DFT results

r2SCAN (our DFT code, unrelaxed) predicts that a substitutional boron impurity at the a-Ti$_{0.50}$(Si,Ge)0.50-on-Si$_{0.5}$Ge$_{0.5}$ contact (sample 16, atomic plane 3, Si site 1, first shell of 2 Ge and 2 Si) has an impurity segregation energy from the bulk of 0.0902 eV and a change in n-type Schottky barrier height of 0.247 eV. HSE06+SOC gives the Se_Si defect coordinated to 6 Ti and 2 Si at site 3 in plane 1 of Si/a-Ti$_{0.50}$Si$_{0.50}$ junction sample 11 an impurity segregation energy from the bulk of -2.15 eV and a change in n-type Schottky barrier height of -0.0411 eV. r2SCAN (VASP, relaxed) gives P in a void on the film side of the a-Ti$_{0.50}$Si$_{0.50}$/Si interface (wide sample 1, site 1, coordinated by 3 Ti and 6 Si) an impurity segregation energy from the bulk of 0.503 eV, a change in n-type Schottky barrier height of 0.0137 eV and a change in volume relative to the undoped structure of 17.1 Å³.